Computed values

Calculations on the product complex of the gas-phase ligand exchange MoO2(acac)2 + Si2H6 → MoH(O)2(acac) + CH3C(O)CHC(CH3)OSiH2SiH3 (singlet; acac: acetylacetonate) with ωB97X-D3(BJ) yield a Mo-O distance (bond that the reaction breaks) of 4.32 Å, a Mo-O Mayer bond order (bond that the reaction breaks) of 0.00, a Si-H distance (bond that the reaction breaks) of 5.71 Å, a Si-H Mayer bond order (bond that the reaction breaks) of 0.00, a Mo-H distance (bond that the reaction forms) of 1.70 Å and a Mo-H Mayer bond order (bond that the reaction forms) of 0.92. With r2SCAN+rVV10, we obtain for Zn and Ta co-doped wurtzite GaN (16.7% and 8.33% of cation sites, respectively) (stress-free, Ga36Zn8Ta4N48 SQS supercell, one configuration, monodomain) (remark: not checked against measurements) an elastic constant C11 of 320 GPa, an elastic constant C12 of 134 GPa, an elastic constant C13 of 105 GPa, an elastic constant C33 of 342 GPa and an elastic constant C44 of 82 GPa. Calculations on an In atom (bonded to 6 O at 2.06 to 2.50 Å) in amorphous form of InGaZnO4 (sample 7, generated by quenching, no defect introduced) with LAK on r2SCAN geometries (remark: such values missed their lab check, which had only other elements; a learned potential made the glass) yield a quadrupole coupling C_Q of ¹¹⁵In of 315 MHz. Calculations on the unimolecular gas-phase decomposition of Rh(C2H4)(CO) to Rh(CO) + C2H4 with r2SCAN-D4//ωB97X-D3(BJ) (remark: not checked against measurements) yield a bond dissociation energy at 0 K of 1.62 eV. With HSE06 (relaxed in HSE06), we obtain for an interstitial N2 molecule in amorphous In-Ga-Zn oxide (In:Ga:Zn = 2:2:1) (void-adjacent site average, E_F = E_CBM, vs. N2(g)) (remark: a learned potential made the glass; not checked against measurements; without dispersion) a formation energy (charge 0) of 1.20 eV. With r2SCAN+rVV10, we obtain for bilayer In2S3 in the α-In2Se3 structure with oppositely polarized layers (octahedral sides inward, AbBcA BaCcB stacking) (anions in capital letters, lowest plane first, gate-doped equally from both sides, carrier distribution at 300 K, atoms not allowed to move, steps give the vacuum over the slab relative to that under it, both extrapolated to the plane equidistant from the topmost and bottommost atoms) (remark: this method missed its lab check) an electrostatic potential step with 3×10¹³ holes per cm² of -2.2 mV, an electrostatic potential step with 1×10¹³ holes per cm² of -2.9 mV, an electrostatic potential step with 0.3×10¹³ holes per cm² of -3.2 mV, an electrostatic potential step with no carriers of -3.3 mV, an electrostatic potential step with 0.3×10¹³ electrons per cm² of -2.1 mV and an electrostatic potential step with 1×10¹³ electrons per cm² of 0.6 mV. With r2SCAN on HSE06 geometries, we obtain for a carbon–vacancy defect pair (C_O–V_O) in bixbyite In2O3 in Ia-3, No. 206 (charge +1, spin 1/2, about C1 symmetry, nucleus: In with 4 O at 2.06 to 2.30 Å and 1 C at 2.12 Å, 2.12 Å from the atom with the most spin) (remark: this charge is never the stable one; the isotropic part lacks core polarization) an isotropic ¹¹⁵In hyperfine coupling a of -279 MHz and an axial ¹¹⁵In hyperfine coupling b (A∥ = a + 2b) of 4.62 MHz. Calculations on the etch step (*O)3Si(OH) + H2O(g) → (*O)2Si(OH)2 + *OH (H2O breaking the Si-O back bond, with a neighbouring group of the surface as the proton's relay) on amorphous SiO2 surface with 1.4 free OH/nm² (at the Si atom initially coordinated to four O atoms at 1.62, 1.64, 1.64 and 1.66 Å, breaking the 1.64 Å bond, 1.45 nm² supercell) with r2SCAN+rVV10 (remark: one patch of a glass that a learned potential made; one site of one small amorphous model; other bonds change too; the product has a lower form; the surface is metastable, as it has a lower form) yield a change in the cell's outward dipole (with the products adsorbed, from the surface before the step) of -0.01 e Å. Calculations on phosphorus on the cobalt site in fluorite-type CoSi2 in Fm-3m, No. 225 with PBEsol (remark: not checked against measurements) yield a change in formation energy at a hydrostatic volume change of -1.5% of 122 meV, a change in formation energy at a hydrostatic volume change of +1.5% of -122 meV, a change in formation energy at -2% biaxial strain in the (001) plane of 156 meV, a change in formation energy at +2% biaxial strain in the (001) plane of -117 meV, a change in formation energy at -1% strain under uniaxial stress along [100] of 21 meV and a change in formation energy at +1% strain under uniaxial stress along [100] of -17 meV. Calculations on Sn(NMe2)4 adsorbed on bare Si0.5Ge0.5(100), with buckled dimers (p(2×2)) (not dissociated, surface concentration 0.82E14 cm-2) with r2SCAN+rVV10 (remark: one random arrangement of the alloy; at best metastable, as a reacted form is lower in r2SCAN+rVV10) yield a shortest bond from adsorbate N to surface Si of 1.95 Å, a largest change in Sn-N bond length on adsorption of 0.243 Å, a largest change in C-N bond length on adsorption of 0.047 Å and a largest change in C-H bond length on adsorption of -0.011 Å. With RPBE, we obtain for a Si dangling bond (backed by two Si and one Ge, a model of the Pb1 centre) near the interface of SiO2 on Si0.75Ge0.25(001) coherently strained to Si (1.0 Å into the Si0.75Ge0.25 from interface 1, total charge 0, reaction: Si• + HCl → Si-Cl + H) (remark: one path at one site in one model; not checked against measurements) an energy of the initial state relative to the neutral dangling bond alone and HCl in the gas of 0.65 eV, an energy of the final state relative to the neutral dangling bond alone and HCl in the gas of 2.13 eV and a reaction energy from separated reactants to separated products of 2.02 eV. Calculations on the etch step (*Si)2(*SiH)SiH + Cl2(g) → (*Si)(*SiH)SiHCl + *SiCl (Cl2 breaking the Si-Si back bond) on Si(100)-(2×1) passivated with one H per dimer atom (two per dimer) (1.18 nm² surface cell) with rev-vdW-DF2//r2SCAN+rVV10 (remark: not checked against measurements; other bonds change too) yield a reaction energy (from the separated reactants to the product) of -2.02 eV.